When tetragonal V3Se [#121] (+4.5% uniaxial strain along [001], other dimensions held) is calculated with HISS, the average DOS within approximately ±0.4 eV of the Fermi level is 0.451 states/eV per atom.
When monoclinic WTiSSe3 [#12] (at 1.5 GPa) is calculated with GFN1-xTB (tight binding), the average DOS within approximately ±0.4 eV of the Fermi level is 0.770 states/eV per atom.
We ran DFT-PBEsol on tetragonal UNi2Si2 [#139] and found that its average DOS within approximately ±0.4 eV of the Fermi level is 1.502 states/eV per atom and its largest atomic spin magnetic moment is 1.562 Bohr magnetons.
When orthorhombic Cu3ZnAl2 [#74] is calculated with TM, the average DOS within approximately ±0.4 eV of the Fermi level is 0.188 states/eV per atom.
When tetragonal CoNiGa2 [#99] is calculated with vdW-DF, the average DOS within approximately ±0.4 eV of the Fermi level is 0.526 states/eV per atom.
When tetragonal La3Fe2N6 [#139] (on the lattice of La3V2N6) is calculated with DFT-PBEsol, the average DOS within approximately ±0.4 eV of the Fermi level is 0.510 states/eV per atom, the near-EF spin polarization is -31.35 % and the largest atomic spin magnetic moment is 1.904 Bohr magnetons.
When monoclinic AgP2VS6 [#13] is calculated with r2SCAN+D3(BJ), the average DOS within approximately ±0.4 eV of the Fermi level is 0.253 states/eV per atom, the near-EF spin polarization is 65.48 % and the largest atomic spin magnetic moment is 1.885 Bohr magnetons.
We ran r2SCAN+D3(BJ) on triclinic C6H12AgN2O8 [#2] (-1.2% biaxial strain in the (001) plane) and found that its average DOS within approximately ±0.4 eV of the Fermi level is 0.097 states/eV per atom, its strain energy Es is 0.242 meV atom⁻¹ and its average in-plane stress (tensile positive) is -0.377 GPa.